Computed values

Within hybrid DFT (HSE06), cubic WIr7 (space group Fm-3m) is found to have an E_f of -0.16 eV atom⁻¹.
Within hybrid DFT (HSE06), cubic InSnCu4 (space group F-43m) is found to have a mean atomic volume of 15.4 Å³/atom.